PBEsol on r2SCAN+rVV10 geometries gives a free-standing (101) film of 6 cation layers cut from tetragonal (P42/nmc) Hf0.5Zr0.5O2 (indexed on a 3.6 × 3.6 × 5.2 Å cell, Hf and Zr in alternate planes, bare, doped with 2 N for O and 1 O vacancy per 45 Å² cell, dopants in the outermost cation layer) (remark: the same calculation in r2SCAN+rVV10 missed its lab check; the doped film is only metastable; the doped film is only metastable with the dopants in the middle) a dopant E_seg vs. mid-film position (favorable if negative) of -0.283 eV per N.